Within PET-OMAD-S (machine-learned potential), LaRhTe in F-43m, no. 216 (remark: without LO-TO splitting) is found to have a top optical phonon of 143 cm⁻¹.
Within HISS, δ-AuSn in P63/mmc, no. 194 (+2% [1-100] uniaxial strain) (remark: doubtful: the k-mesh, or the interpolation on it, may be too coarse; without LO-TO splitting) is found to have a top optical phonon of 159 cm⁻¹.
BaHfBi2 in R-3m, no. 166 (+1% biaxial strain parallel to (0001)) was studied in r2SCAN (remark: without LO-TO splitting), where its top optical phonon equals 122 cm⁻¹.
Cs2PtS2 in Immm, no. 71 was studied in WC (remark: without LO-TO splitting), where its top optical phonon equals 346 cm⁻¹.